First-principles data

Rb6TeO6 (R-3)
functional: r2SCAN shifted to the HSE06 gap
direct absorption edge (α = 1 μm⁻¹): 3.47 eV
calculated offset of the absorption onset above the band gap: 0.66 eV
direct absorption edge (α = 10 μm⁻¹): 3.93 eV
α_dir(589 nm): 0.00 per μm
ideal solar conversion efficiency of a 0.5 micron thick PV cell without phonon-assisted absorption: 1.5 %

C15H17NO (P21, no. 4)
functional: r2SCAN+rVV10 shifted to the HSE06 gap
direct absorption edge (α = 1 μm⁻¹): 4.89 eV
calculated offset of the absorption onset above the band gap: 0.06 eV
direct absorption edge (α = 10 μm⁻¹): 5.10 eV
α_dir(589 nm): 0.00 per μm
ideal solar conversion efficiency of a 0.5 micron thick PV cell without phonon-assisted absorption: 0.0 %

PbVI4 (C2/m, no. 12)
functional: r2SCAN+U+rVV10 shifted to the HSE06 gap
direct absorption edge (α = 1 μm⁻¹): 3.15 eV
calculated offset of the absorption onset above the band gap: 0.24 eV
direct absorption edge (α = 10 μm⁻¹): 3.84 eV
α_dir(589 nm): 0.00 per μm
ideal solar conversion efficiency of a 0.5 micron thick PV cell without phonon-assisted absorption: 3.6 %

BaCaVF6 (P-31c)
functional: r2SCAN+U shifted to the HSE06 gap
direct absorption edge (α = 1 μm⁻¹): 5.23 eV
calculated offset of the absorption onset above the band gap: 1.96 eV
direct absorption edge (α = 10 μm⁻¹): 9.20 eV
α_dir(589 nm): 0.00 per μm
ideal solar conversion efficiency of a 0.5 micron thick PV cell without phonon-assisted absorption: 0.0 %

SrAg2P4O12 (P4/nbm, no. 125)
functional: r2SCAN shifted to the HSE06 gap
direct absorption edge (α = 1 μm⁻¹): 5.83 eV
calculated offset of the absorption onset above the band gap: 1.22 eV
direct absorption edge (α = 10 μm⁻¹): 7.73 eV
α_dir(589 nm): 0.00 per μm
ideal solar conversion efficiency of a 0.5 micron thick PV cell without phonon-assisted absorption: 0.0 %

C8H7Br3N2O3 (P-1, no. 2)
functional: r2SCAN+rVV10 shifted to the HSE06 gap
direct absorption edge (α = 1 μm⁻¹): 4.15 eV
calculated offset of the absorption onset above the band gap: 0.05 eV
direct absorption edge (α = 10 μm⁻¹): 4.42 eV
α_dir(589 nm): 0.00 per μm
ideal solar conversion efficiency of a 0.5 micron thick PV cell without phonon-assisted absorption: 0.0 %

ZnP2N4 (R-3)
functional: r2SCAN shifted to the HSE06 gap
direct absorption edge (α = 1 μm⁻¹): 6.03 eV
calculated offset of the absorption onset above the band gap: 0.12 eV
direct absorption edge (α = 10 μm⁻¹): 6.47 eV
α_dir(589 nm): 0.00 per μm
ideal solar conversion efficiency of a 0.5 micron thick PV cell without phonon-assisted absorption: 0.0 %

CdCrO4 (C2/m, no. 12)
functional: r2SCAN shifted to the HSE06 gap
direct absorption edge (α = 1 μm⁻¹): 3.95 eV
calculated offset of the absorption onset above the band gap: 0.19 eV
direct absorption edge (α = 10 μm⁻¹): 4.06 eV
α_dir(589 nm): 0.00 per μm
ideal solar conversion efficiency of a 0.5 micron thick PV cell without phonon-assisted absorption: 0.1 %

β-ZrMo2O8
functional: r2SCAN shifted to the HSE06 gap
direct absorption edge (α = 1 μm⁻¹): 4.52 eV
calculated offset of the absorption onset above the band gap: 0.17 eV
direct absorption edge (α = 10 μm⁻¹): 4.77 eV
α_dir(589 nm): 0.00 per μm
ideal solar conversion efficiency of a 0.5 micron thick PV cell without phonon-assisted absorption: 0.0 %

C2H9FeNO7P2 (P-1, no. 2)
functional: r2SCAN+U+rVV10 shifted to the HSE06 gap
direct absorption edge (α = 1 μm⁻¹): 4.61 eV
calculated offset of the absorption onset above the band gap: 0.40 eV
direct absorption edge (α = 10 μm⁻¹): 7.33 eV
α_dir(589 nm): 0.00 per μm
ideal solar conversion efficiency of a 0.5 micron thick PV cell without phonon-assisted absorption: 0.0 %

ZnSb2O(PO4)2 (P212121, no. 19)
functional: r2SCAN shifted to the HSE06 gap
direct absorption edge (α = 1 μm⁻¹): 5.11 eV
calculated offset of the absorption onset above the band gap: 0.02 eV
direct absorption edge (α = 10 μm⁻¹): 5.64 eV
α_dir(589 nm): 0.00 per μm
ideal solar conversion efficiency of a 0.5 micron thick PV cell without phonon-assisted absorption: 0.0 %

Cs3Pu2Br9 (P-3m1, no. 164)
functional: r2SCAN+rVV10 shifted to the HSE06 gap
direct absorption edge (α = 1 μm⁻¹): 3.58 eV
calculated offset of the absorption onset above the band gap: 0.27 eV
direct absorption edge (α = 10 μm⁻¹): 5.48 eV
α_dir(589 nm): 0.00 per μm
ideal solar conversion efficiency of a 0.5 micron thick PV cell without phonon-assisted absorption: 0.6 %